First-principles data

Q: What does r2SCAN give for Ti2Nb2C3N (I4/mmm, No. 139) (remark: doubtful: it includes the strain energy of another functional's geometry)?
A: The energy relative to the composition-weighted average of TiNbN2 and TiNbC2 in their P4/mmm forms is -7.706 meV per atom.